Computed values

cubic AlPd in P2$_1$3, vanadium-for-Pd substitution, 12.5% V-doped by HSE12s -> density of states N(E) averaged over approximately E$_F$ ± 0.4 eV 0.222 states/eV per atom, spin polarisation of the electronic states near the Fermi level 13.37 %, total spin moment per cell 3.691 μ_B, maximum local spin moment 2.745 μ_B
NaCl-type SnSe(110) surface, t$_{film}$ = 14.7 Å by MS1 -> vacuum work function 4.17 eV [observed: SnSe (Pnma): work function = 3.9 eV]
monoclinic ordered Ga$_{0.5}$Al$_{0.5}$Te$_{0.25}$Se$_{0.25}$S$_{0.5}$ in Pm by LDA -> theoretical bandgap energy 1.12 eV
tetragonal Y$_2$Be$_2$SiO$_7$ in P-42$_1$m, neutral Be antisite on the Si site (BeSi), 48-atom cell, chemical potentials of the pure elements by GGA-PBEsol -> E$_{form}$ 6.40 eV
K2NaCoN6O12 in Fm-3, neutral H interstitial, 44-atom cell by optB88-vdW -> total spin moment per cell 1 μ_B, maximum local spin moment 0.299 μ_B
tetragonal GaIr$_2$Ca$_2$Si in P4mm by HSE -> density of states N(E) averaged over approximately E$_F$ ± 0.4 eV 0.337 states/eV per atom
orthorhombic Al$_3$La$_3$Si in Imm2 by LDA -> theoretical bandgap energy 0.00 eV
tetragonal NiFe$_2$W in I-4m2, Ta-for-W substitution (TaW), 1-in-8 replacement by GGA-PBEsol -> lattice parameter a 3.617 Å, cell parameter along the c axis 7.143 Å, average distance from the impurity site to the 12 nearest atoms 2.573 Å, volumetric strain based on volume per atom 0.524 %
trigonal Zn$_6$IrCa$_2$ in P-3m1 by PET-OMat-S (machine-learned potential) -> elastic stiffness c44 31.27 GPa, Poisson's ratio (Voigt–Reuss–Hill average) 0.341, polycrystalline longitudinal sound velocity 3.778 km s⁻¹, aggregate shear-wave velocity V$_S$ 1.857 km s⁻¹, Debye temperature (elastic) 234.8 K
MgRh2Si in Cmcm by r2SCAN+rVV10 -> density of states N(E) averaged over approximately E$_F$ ± 0.2 eV 0.460 states/eV per atom
tetragonal Al$_5$Ni$_2$Co$_3$(110) surface in P4/mmm, t$_{film}$ = 8.0 Å by r²SCAN -> density of states N(E) averaged over approximately E$_F$ ± 0.2 eV 0.603 states/eV per atom
monoclinic Nb$_2$Sn$_2$PtS$_{10}$ in Cm, nanosheet, 1L by r2SCAN+D3(BJ) -> electron affinity 5.74 eV
InBi3Te4 in I4/mmm, (100) surface, 6.4 Å film by SevenNet-l3i5 (machine-learned potential) -> surface energy 0.10 J m⁻²
trigonal AlGeO$_3$ in P-31m by SevenNet-l3i5 (machine-learned potential) -> cell volume per atom 12.1 Å^3/atom
monoclinic Al$_4$Ga$_2$AsSb$_5$ in C2, neutral vacant Al site (VAl) (next to 4 Sb), 36-atom cell, chemical potentials of the pure elements by r2SCAN+D3(BJ)-ATM (remark: doubtful: it includes the strain energy of another functional's geometry) -> E$_{form}$ 2.89 eV
Zr3Ga3Al in C2/m, (001) surface, 12.6 Å film by HSE -> theoretical bandgap energy 0.00 eV
tetragonal Ga$_5$IrTi in P4/mmm, Si-for-Ga substitution (SiGa) (11-fold site), 20% Si-doped by WC -> density of states N(E) averaged over approximately E$_F$ ± 0.4 eV 0.476 states/eV per atom
Si3CGe2 in P3m1, Sb substituting for Ge (site 1 of 2), 1 in 8 by r²SCAN -> substitutional energy 1.20 eV
tetragonal Ru$_5$Zr$_4$Sc(110) surface in P4/mmm, t$_{film}$ = 9.1 Å by GGA-PBEsol -> surface energy 2.40 J m⁻²
monoclinic AsS$_2$ in C2, nanosheet, 3L by optB86b-vdW -> electron affinity 3.80 eV
hexagonal SnGa$_2$Au$_2$(0001) surface in P6$_3$/mmc, t$_{film}$ = 6.4 Å by r²SCAN (remark: doubtful) -> vacuum work function 4.36 eV
tetragonal AlTa$_4$Ge(100) surface in I422, t$_{film}$ = 12.5 Å by r²SCAN -> mean nearest-neighbor separation 2.624 Å, vertical distance between the film's topmost and bottommost nuclei 10.46 Å, shortest interatomic contact 2.556 Å
tetragonal NbZrSb in I4/mmm by PET-OMAD-S (machine-learned potential) -> lowest zone-center optical phonon frequency (negative if imaginary) 81.78 cm-1
tetragonal Ni$_2$PtFe$_9$ in P4/mmm, Al-for-Fe substitution (AlFe) (next to 8 Fe), 1-in-18 replacement by SOGGA (remark: doubtful: the cells may differ in a second way, such as a distortion that only some of them made, so their differences needn't come from the stated change) -> total spin moment per cell 40.16 μ_B
KLaSiSe4 in P21, neutral La vacancy, 28-atom cell, from the pure elements by r²SCAN -> E$_{form}$ 8.46 eV
IrPtSi in P4/nmm by rSCAN -> density of states N(E) averaged over approximately E$_F$ ± 0.4 eV 0.442 states/eV per atom
trigonal NbTa$_2$HfN$_4$ in P3m1 by HSE -> theoretical bandgap energy 0.00 eV
orthorhombic GaTlO$_2$ in Ima2 by GW (G₀W₀@PBEsol) -> theoretical bandgap energy 3.42 eV
triclinic Rh$_2$FeSe$_4$ in P-1, Al-for-Fe substitution (AlFe), 1-in-4 replacement by r²SCAN (remark: doubtful: the moment doesn't fit the electron count, so bands are partly filled on this k-mesh) -> total spin moment per cell 3.513 μ_B, maximum local spin moment 3.258 μ_B
tetragonal PtTa$_8$(100) surface in I4/mmm, t$_{film}$ = 9.6 Å by r²SCAN -> density of states N(E) averaged over approximately E$_F$ ± 0.2 eV 1.040 states/eV per atom
BaCrS2 in P4/nmm, (100) surface, 11.4 Å film by GGA-PBEsol -> surface energy 0.66 J m⁻²
AlB2-type MgB2 in P6/mmm, Nb substituting for Mg, 1 in 8 by HSE (remark: doubtful: it includes the strain energy of another functional's geometry) -> substitutional energy -1.94 eV